## HfSi2O6 (No. 15)
TASK results
calculated excess of the least direct gap over the band gap in TASK: 0.12 eV

## titanium silicon carbide MAX phase, (20-21) slab
r2SCAN results
surface energy: 2.22 J/m2

## TiGeO3 (No. 148)
AMSET (on r²SCAN+U's bands) results
mobility of electrons in the cell: 17.6 cm²/(V s)
mobility of holes in the cell: 113.5 cm²/(V s)

## Hf2NbIn (No. 123)
r2SCAN results
bulk modulus: 115 GPa

## AuBe5-type ZrNi5, (100) slab
r2SCAN results
surface energy: 2.37 J/m2

## mercuric sulfate (HgSO4) (No. 216)
r2SCAN results
net magnetic moment: 0.00 μB/atom

## Sr2O(CN2) (No. 15)
r2SCAN results
shear modulus: 22 GPa
Young's modulus: 59 GPa

## Tl2BaTe2 (No. 166)
DD-r²SCANH with spin-orbit coupling results
excess of the least direct gap over the band gap by DD-r2SCANH: 0.00 eV

## Co2Ga2Ge (P-3m1)
r2SCAN results
bulk modulus: 164 GPa

## Tb2PtGe3 (P6/mmm), (11-21) surface
r2SCAN results
surface energy: 1.09 J/m2

## In3AlF6 (No. 71)
HSE06 results
calculated band gap: 3.53 eV

## Y6MnBi2 (No. 189)
r²SCAN with spin-orbit coupling in second variation results
orbital moment of the most magnetic atom in r2SCAN: -0.003 μB